formula & space group & system & functional & vacuum work function [eV] \\
\hline
Pt3Bi2Sb & Cmcm & (190) surface & GGA-PBEsol & 4.45 \\
CsCl-type CoHf (210) surface & - & - & r²SCAN & 3.84 \\
Pt₃Nb (111) surface & I4/mmm & - & r²SCAN & 4.77 \\
Pt₂Fe₄Y (310) surface & P4₂/mnm & - & r²SCAN & 3.84 \\
V₂Nb₂N₅ (001) surface & I4₁/a & - & r²SCAN & 3.63 \\
AlPt₂ (210) surface & Pnma & - & r²SCAN & 5.06 \\
CdTa₃ (001) surface & C2/m & - & r²SCAN & 4.72 \\
PtIn & P213 & (201) surface & r²SCAN & 4.43 \\
Sn₂Ti₃CsSb₃ (0001) surface & P6/mmm & - & r²SCAN+rVV10 & 2.87 \\
Ti2MnFe & Fm-3m & (221) surface & r²SCAN & 3.73 \\
W₄TiC₅ (101̄4) surface & R3̄m & - & r²SCAN & 4.97 \\
Al₄NiFe₃ (101) surface & P4/mmm & - & r²SCAN & 4.28 \\